compound & system & method & remark & result \\
\hline
Si(100)-2×1 with the dangling bond of every dimer atom saturated by one Cl & etch step Cl2(g) → Cl (on the site's neighbour Si) + Cl (on the site's own Si), with the surface's Si-Si (the named bond) parted (the first reaction of Cl2 near the Si-Si dimer bond of (*O)(*Si)(*SiCl)SiCl; O inserted in one of its back bonds), 1.18 nm² slab model & HSE06-D3(BJ)//r2SCAN+rVV10 with a ωB97M-V cluster correction & r2SCAN+rVV10 missed its lab check on barriers; another bond may react more easily & intrinsic activation barrier (referenced to the adsorbed reactants) 1.02 eV; saddle-point energy relative to the separated-reactant asymptote 0.83 eV; activation energy of the reverse reaction 3.30 eV; ΔE‡_overall (maximum of E$_j$ − E$_i$ with state j after state i) 1.02 eV \\
Si0.5Ge0.5(100)-(2×1), with one Cl on each dimer atom & etch step (*Si)2(*SiCl)GeCl + HCl(g) → (*Si)2GeCl2 + *SiHCl (HCl breaking the Ge-Si dimer bond), at a site where one Ge atom starts bonded to Cl at 2.16, Si at 2.40, Si at 2.41, Si at 2.46 Å, 1.22 nm² cell & HSE06-D3(BJ)//r2SCAN+rVV10 & r2SCAN+rVV10 missed its lab check on barriers; one random arrangement of the alloy & ΔE‡ relative to the adsorbed state 1.85 eV; saddle-point energy relative to the separated reactants 1.66 eV; E$_a$,rev 1.49 eV; maximum energy climb along the reaction path, from any state to a later one 1.85 eV \\
β-Si3N4(0001) with 6.0 NH2 and 6.0 NH per nm² & etch step (*N)2(*NH)Si(SH) + H2O(g) → (*N)2(*NH)Si(OH) + H2S(g) (H2O replacing SH), 1.50 nm² cell & HSE06-D3(BJ)//r2SCAN+rVV10 with a CCSD(T) cluster correction & r2SCAN+rVV10 missed its lab check on barriers; a higher saddle may lie on the way & intrinsic activation barrier (referenced to the adsorbed reactants) 1.96 eV; saddle-point energy relative to the separated-reactant asymptote 1.59 eV; E$_a$,rev (from adsorbed products) 2.59 eV \\
low-cristobalite SiO$_2$(101) with 4.9 single silanol groups per square nanometre & reaction O-TaCl4* + H2O → O-TaCl3(OH)* + HCl (co-reactant's ligand exchange; following O-H* + TaCl5 → O-TaCl4* + HCl; the grafted Ta is bonded to one O and one OH of the surface), lateral cell area of 1.63 nm² & HSE06-D3(BJ)//r2SCAN+rVV10 & r2SCAN+rVV10 missed its lab check on barriers; a lower path may exist & transition-state energy relative to the adsorbed state 1.01 eV; ΔE$_{TS}$ with reactants at infinite separation as reference -0.22 eV; E$_a$,rev (from adsorbed products) 0.19 eV; overall energy barrier including desorption (largest rise from any state to a later one) 1.26 eV \\